Computed values

| Formula | Symmetry | System | Theory | Remark | Result |
|---|---|---|---|---|---|
| Cu$_{2}$NbNi$_{2}$Pt | Imm2, #44 | - | PBEsol | - | volume 12 Å³ per atom |
| Ba$_{5}$Bi$_{2}$O$_{2}$ | C2/m, #12 | (010) slab, 11.1 Å thick layer | r2SCAN | - | surface energy 0.5 J/m² |
| AlCTi$_{2}$ | R$\bar{3}$m, #166 | neutral C vacancy, periodic cell with 28 atoms | optPBE-vdW | - | density of states within about 0.4 eV of the Fermi level 0.596 states/eV per atom |
| MgN$_{4}$WZn$_{2}$ | I$\bar{4}$2m, #121 | - | r2SCAN | - | formation energy -0.6 eV per atom |
| ZrCoSi | Pnma | (001) surface, 17.6 Å film | PBEsol | - | density of states within about 0.2 eV of the Fermi level 0.808 states/eV per atom |
| CdMg$_{3}$Se$_{6}$Zn$_{2}$ | Cm, #8 | P atom occupying a Se lattice site (site 2 of 6), on 1 of 18 sublattice sites | HSE06 | - | net spin moment of the cell 1 μB; largest spin moment on one atom 0.438 μB |
| tetragonal AlPt$_{3}$ | P4/mbm, #127 | Rh atom occupying an Al lattice site, on 1 of 8 sublattice sites | HSE06 | - | density of states within about 0.4 eV of the Fermi level 0.609 states/eV per atom |
| AgAuPdSc | I$\bar{4}$m2, #119 | (100) slab, 8.0 Å thick layer | r2SCAN+D3(BJ) | - | surface energy 1.8 J/m² |
| Ga2SSeTe | Cc, No. 9 | - | r2SCAN | - | hole mass (harmonic mean over directions) 0.581 m_e |
| Al$_{2}$C$_{2}$Hf$_{3}$Nb | P3m1, #156 | neutral C-on-Al antisite (next to 6 Al and 6 Hf), periodic cell with 32 atoms | r2SCAN | - | mean outward shift of the defect site's first shell of neighbours -0.017 Å; largest shift of a host atom 0.257 Å |
| Ca$_{2}$PdSi$_{3}$Zn$_{4}$ | P$\bar{4}$m2, #115 | Ag atom occupying a Zn lattice site (site 1 of 3), on 1 of 12 sublattice sites | PBEsol | doubtful: it relaxed to a cell whose proportions differ from the given one's by over 8% | substitution energy 0.1 eV |
| NiAs-type AuSn | - | Ti atom occupying a Sn lattice site, 6.25% Ti-doped | TPSS | - | density of states within about 0.4 eV of the Fermi level 0.434 states/eV per atom; spin polarisation near the Fermi level 12.35 %; net spin moment of the cell 1.318 μB; largest spin moment on one atom 1.001 μB |
| FeRhNi2 | I4/mmm | - | HSE12s | - | calculated band gap 0.0 eV |
| Ge$_{4}$LaNi$_{6}$ | P$\bar{6}$m2, #187 | In atom occupying a Ge lattice site (9-fold site), on 1 of 12 sublattice sites | SOGGA | - | substitution energy 1.4 eV |
| IrMnMoSi | F$\bar{4}$3m, #216 | (110) slab, 8.4 Å thick layer | SevenNet-l3i5 (machine-learned potential) | - | surface energy 1.7 J/m² |
| Hf$_{3}$S$_{9}$TeZr$_{2}$ | - | sheet | r2SCAN | - | ionization energy 5.5 eV |